Computed values

bare Cu(111) vs. a-SiO2 (4.1 OH/nm²), initial uptake of HfCl4 after the inhibitor 1,2,4-triazole (100 Pa; a layer with a one-molecule gap in each cell wherever it stays), precursor at 10 Pa by transition-state theory on rev-vdW-DF2//r2SCAN+rVV10 (no better than guessing on published processes) (remark: this method missed its lab check on sticking probabilities; first steps on ideal surfaces, not a film's selectivity; one patch of a glass that a learned potential made; the slab has a lower form; this approach missed its lab check on selectivity; uptake on Cu(111) may be too high) → log10 of the Cu(111)/SiO2 uptake rate ratio at 150 °C -0.6